am-HfO2 with a surface OH concentration of 6.7 per nm², Cl atom (bonded to Si; accepting an H bond from O; one of 2 alike) of intact adsorbed Si2Cl6, coverage 0.84 per nm²
functional: HSE06 ΔSCF on r²SCAN+rVV10 geometries
remark: its lab check passed, but had no case like this; one small patch, and a learned potential made the glass; at best metastable, as a reacted form is lower
Cl 2p3/2 core-level binding energy (CLBE, from the surface's pre-adsorption vacuum level, aligned to one measured peak): 202.67 eV

β-Si3N4(0001) with 6.0 NH2 and 6.0 NH per nm², Cl atom (in Cl3H5HfN3Ti; bonded to Ti; accepting 2 H bonds from N) of the adsorbed product of the step Hf-N-H* + TiCl4 → Hf-N-TiCl3* + HCl (earlier: HfCl4 binds at N-H and loses Cl as HCl, then NH3 replaces the grafted group's Cl with NH2, releasing HCl (three times)), coverage 0.67 per nm²
functional: HSE06 ΔSCF on r²SCAN+rVV10 geometries
remark: its lab check passed, but had no case like this; the product may have lower forms
Cl 2p3/2 core-level binding energy (CLBE, from the surface's pre-adsorption vacuum level, aligned to one measured peak): 201.25 eV

bare AlN(10-10) surface, Cl atom (in Cl3Ti; bonded to Ti, and to Al of the surface; Cl-Ti 2.55 Å, Cl-surface Al 2.26 Å) of the adsorbed product of the step TiCl4 → TiCl3* + Cl*, coverage 1.08 per nm²
functional: PBEsol ΔSCF on r²SCAN+rVV10 geometries
remark: its lab check passed, but had no case like this; the product may have lower forms
Cl 2p3/2 core-level binding energy (CLBE, from the surface's pre-adsorption vacuum level, aligned to one measured peak): 204.16 eV

Si0.5Ge0.5(100)-(2×1), with one H on each dimer atom, Cl atom (in Cl3Ga; bonded to Ga; one of 2 alike) of reacted GaCl3 (inserted into a surface Ge-Si bond), coverage 0.82 per nm²
functional: HSE06 ΔSCF on r²SCAN+rVV10 geometries
remark: its lab check passed, but had no case like this; one random arrangement of the alloy; other products may be lower
Cl 2p3/2 core-level binding energy (CLBE, from the surface's pre-adsorption vacuum level, aligned to one measured peak): 203.13 eV

am-Ta2O5 with a surface OH concentration of 4.7 per nm², Cl atom (no bond to the surface; accepting 3 H bonds from O) of reacted SiMe3Cl (split into C3H9Si (on O) and Cl (with no bond to the surface)), coverage 0.79 per nm²
functional: r²SCAN ΔSCF on r²SCAN+rVV10 geometries
remark: its lab check passed, but had no case like this; one small patch, and a learned potential made the glass; the surface is metastable, as it has a lower form; other products may be lower
Cl 2p3/2 core-level binding energy (CLBE, from the surface's pre-adsorption vacuum level, aligned to one measured peak): 202.03 eV

clean (0001)-oriented α-Al2O3 surface, Cl atom (bonded to Nb; Cl-Nb 2.37 Å) of intact adsorbed NbCl5, coverage 0.73 per nm²
functional: PBEsol ΔSCF on r²SCAN+rVV10 geometries
remark: its lab check passed, but had no case like this; at best metastable, as a reacted form is lower; less sure, as electrons probably drifted into a level that the hole pulls down
Cl 2p3/2 core-level binding energy (CLBE, from the surface's pre-adsorption vacuum level, aligned to one measured peak): 203.40 eV

Mo(110) slab with a p(2×1) array of O adatoms in threefold-coordinated hollows (½ monolayer), Cl atom (in ClMoO2; bonded to Mo) of the adsorbed product of the step MoO2Cl2 → MoO2Cl* + Cl*, coverage 0.89 per nm²
functional: RPBE ΔSCF on r²SCAN+rVV10 geometries
remark: its lab check passed, but had no case like this; the product may have lower forms
Cl 2p3/2 binding energy (referenced to the Fermi level, calibrated to one measured line): 198.17 eV

pristine tungsten (110) substrate, Cl atom (in Cl2Nb; bonded to Nb, and to W of the surface; one of 2 alike) of reacted NbCl5 (split into Cl2Nb (on W) and 3 × Cl (on W)), coverage 0.88 per nm²
functional: PBEsol ΔSCF on r²SCAN+rVV10 geometries
remark: its lab check passed, but had no case like this; other products may be lower
Cl 2p3/2 binding energy (referenced to the Fermi level, calibrated to one measured line): 199.15 eV